Simulation summary

compound  symmetry  case  method  remark  result  observed
LaIrGe3  I4mm  point defect Si_Ge (4-fold site), with 16.7% silicon  r2SCAN  -  N(E) within ~0.4 eV of E_F 0.292 states/eV per atom  -
In2TeSe  R3m  2D sheet, N = 2 layers  PBE+D3  doubtful  VBM depth below vacuum 5.5 eV  -
Ba2F2ClI  P4mm  -  PBEsol  -  average high-frequency dielectric constant 3.362; orientationally averaged refractive index in the long-wavelength limit 1.834; signed birefringence (n_ε − n_ω) -0.046  -
SnGeSeTe  R3m  Br substituting for Te, 1 in 7  RPBE  doubtful: it includes the strain energy of another functional's geometry  energy of substitution 0.1 eV  -
cubic Laves phase HfZn2  -  point defect Zr_Hf, 1 out of 8  PBEsol  -  energy of substitution -0.2 eV  -
rhombohedral Sb  R-3m  (0001) surface, 18.4 Å film  PBEsol  doubtful: the k-mesh, or the interpolation on it, may be too coarse  electron work function 4.3 eV  Sb (R-3m): work function = 4.7 eV
Ge2SeTe  Cm  neutral point defect Te_Se (site 2 of 3), vs. pure elements, 36 atoms/cell  LDA  doubtful: it includes the strain energy of another functional's geometry  E_f 0.2 eV  -
KNiP3O9  R3  -  PBE  -  unit-cell parameter a 10.20 Å; c lattice constant 7.086 Å  a = 10.09, c = 6.975 Å
1T-CrTe2  P-3m1  sheet, 1 layer  rev-vdW-DF2  -  enthalpy of formation 0.0 eV per atom  -
Ni2Al5  R-3m  -  PET-OMat-S (machine-learned potential)  without LO-TO splitting  top zone-centre optical mode 364 cm⁻¹  -
(110) SiSe2 surface  I-42d  8.0 Å slab  PBE0@PBE  -  VBM depth below vacuum 7.2 eV  -
TiWSi4  F222  neutral Si vacancy (next to 9 Si, 3 Ti and 2 W), 36-atom cell  rev-vdW-DF2  -  N(E) within ~0.4 eV of E_F 0.335 states/eV per atom  -